Calculated properties

Cs2SrHgF6 (Fm-3m)
functional: r2SCAN
per-atom electron population of the occupied Cs(5p) states: 6.0
band center ε_5p − E_VBM of occupied Cs states: -5.80 eV
per-atom electron population of the occupied Hg(5d) states: 9.9
band center ε_5d − E_VBM of occupied Hg states: -3.51 eV
per-atom electron population of the occupied F(2p) states: 5.8
band center ε_2p − E_VBM of occupied F states: -1.84 eV

SrGdAgTe2Se (Cmcm)
functional: r2SCAN+rVV10
per-atom electron population of the occupied Ag(4d) states: 9.8
band center ε_4d − E_VBM of occupied Ag states: -4.26 eV
per-atom electron population of the occupied Gd(5d) states: 1.9
per-atom electron population of the occupied Gd(4f) states: 7.1
band center ε_4f − E_VBM of occupied Gd states: -5.33 eV
per-atom electron population of the occupied Te(5s) states: 1.8

Ta2WTe4Se2 (P3m1)
functional: r2SCAN+rVV10
per-atom electron population of the occupied Ta(5d) states: 4.1
tantalum 5d band centre (filled states only, Fermi level at zero): -2.33 eV
per-atom electron population of the occupied W(5d) states: 4.9
tungsten 5d band centre (filled states only, Fermi level at zero): -3.24 eV
per-atom electron population of the occupied Te(5s) states: 1.8
tellurium 5s band centre (filled states only, Fermi level at zero): -11.13 eV

double perovskite Ca2ScNbO6
functional: r2SCAN
per-atom electron population of the occupied Sc(3d) states: 1.2
band center ε_3d − E_VBM of occupied Sc states: -2.20 eV
per-atom electron population of the occupied Nb(4d) states: 2.5
band center ε_4d − E_VBM of occupied Nb states: -3.23 eV
per-atom electron population of the occupied O(2p) states: 5.1
band center ε_2p − E_VBM of occupied O states: -1.60 eV

In8Bi3 (C2/m)
functional: r2SCAN+rVV10
per-atom electron population of the occupied In(5s) states: 1.4
indium 5s band centre (filled states only, Fermi level at zero): -4.51 eV
per-atom electron population of the occupied In(5p) states: 1.6
per-atom electron population of the occupied Bi(6s) states: 1.8
bismuth 6s band centre (filled states only, Fermi level at zero): -10.63 eV
per-atom electron population of the occupied Bi(6p) states: 3.0

BaPt4Sn4 (P42/n)
functional: r2SCAN
per-atom electron population of the occupied Sn(5p) states: 2.7
tin 5p band centre (filled states only, Fermi level at zero): -3.72 eV

La4CoSb (P21/m)
functional: r2SCAN
per-atom electron population of the occupied La(5d) states: 2.2
lanthanum 5d band centre (filled states only, Fermi level at zero): -1.63 eV
per-atom electron population of the occupied La(4f) states: 0.2
lanthanum 4f band centre (filled states only, Fermi level at zero): -1.45 eV
per-atom electron population of the occupied Co(3d) states: 7.9
cobalt 3d band centre (filled states only, Fermi level at zero): -1.80 eV

LaNi4Sn2 (I4/mcm)
functional: r2SCAN
per-atom electron population of the occupied Sn(5s) states: 1.4
tin 5s band centre (filled states only, Fermi level at zero): -8.22 eV
per-atom electron population of the occupied Sn(5p) states: 3.0
tin 5p band centre (filled states only, Fermi level at zero): -3.49 eV